Calculated properties

chalcopyrite CuGaS2, point defect Fe_Cu, substitution level 1/8; r2SCAN; lattice parameter a 5.324 Å; cell parameter along the c axis 10.53 Å; average distance from the dopant site to its 4 nearest neighbors 2.299 Å; atomic volume change ΔΩ/Ω0 0.318 %
Al2B2P3Sb [R3m]; r2SCAN; lattice parameter a 3.669 Å; cell parameter along the c axis 36.56 Å; mass density 3.392 g/cc; average nearest-neighbor distance ⟨dNN⟩ 2.125 Å; shortest interatomic contact 1.939 Å
TaRhCo4 [F-43m], point defect Mo_Ta, substitution level 1/4; r2SCAN (remark: doubtful); lattice parameter a 6.647 Å; average distance from the dopant site to its 16 nearest neighbors 2.771 Å; atomic volume change ΔΩ/Ω0 -0.500 %
La4AgZn3 [P4/mmm], point defect Pd_Ag, substitution level 1/4; r2SCAN; lattice parameter a 3.782 Å; cell parameter along the c axis 14.84 Å; average distance from the dopant site to its 8 nearest neighbors 3.204 Å; atomic volume change ΔΩ/Ω0 -0.938 %
melilite-type Sr2MgSi2O7, point defect Rb_Sr, substitution level 1/8; r2SCAN; lattice parameter a 8.065 Å; cell parameter along the c axis 5.193 Å; average distance from the dopant site to its 8 nearest neighbors 2.864 Å; atomic volume change ΔΩ/Ω0 1.867 %
Sc4Co2Au [R-3m]; r2SCAN; lattice parameter a 4.493 Å; cell parameter along the c axis 21.52 Å; mass density 6.552 g/cc; average nearest-neighbor distance ⟨dNN⟩ 2.660 Å; shortest interatomic contact 2.618 Å
Fe2Co3Ni2 [R3m]; r2SCAN; lattice parameter a 2.488 Å; cell parameter along the c axis 43.09 Å; mass density 8.754 g/cc; average nearest-neighbor distance ⟨dNN⟩ 2.476 Å; shortest interatomic contact 2.448 Å
CsCl-type IrAl, point defect Rh_Ir, substitution level 1/16; r2SCAN; lattice parameter a 2.993 Å; average distance from the dopant site to its 8 nearest neighbors 2.583 Å; atomic volume change ΔΩ/Ω0 -0.078 %
As3Se2 [R-3m]; r²SCAN+D3(BJ); lattice parameter a 3.657 Å; cell parameter along the c axis 29.05 Å
Ca5Au2 [P-1]; r2SCAN; lattice parameter a 6.907 Å; unit-cell parameter b 7.728 Å; cell parameter along the c axis 9.060 Å
SrTl2O2 [R-3m]; r²SCAN+D3(BJ); lattice parameter a 3.609 Å; cell parameter along the c axis 27.49 Å; mass density 8.490 g/cc; average nearest-neighbor distance ⟨dNN⟩ 2.547 Å; average distance between Sr and its 6 nearest neighbours 2.524 Å
MgCd2Zn4Te7 [R3m]; HSE06; lattice parameter a 4.451 Å; cell parameter along the c axis 76.95 Å
MnPt4PdAs [P4/mmm]; r2SCAN; lattice parameter a 3.948 Å; cell parameter along the c axis 7.070 Å
ZrSn2Se6, sheet; HSE06; lattice parameter a 6.636 Å; thickness between the outermost atoms 3.128 Å
Ag2GeS3 [Cm], point defect C_S (next to 2 Ag and 2 Ge), substitution level 1/18; HSE06; lattice parameter a 7.024 Å; unit-cell parameter b 11.87 Å; cell parameter along the c axis 6.308 Å; average distance from the dopant site to its 4 nearest neighbors 2.071 Å; atomic volume change ΔΩ/Ω0 -3.492 %
Sc2BiTe [R-3m]; r2SCAN; lattice parameter a 4.213 Å; cell parameter along the c axis 20.63 Å